DFT results

Q: What does r²SCAN give for intermetallic Ba6In5 (space group Immm)?
A: The log-log slope of magnetic moment versus volume is 2.15 and the K is 19.3 GPa.